Calculated properties

## tetragonal lead titanate
HSEsol results
calculated direct band gap: 3.460 eV

## Ge2Si (space group C2/m), P = 4 GPa
GW (G₀W₀@PBEsol) results
calculated direct band gap: 1.464 eV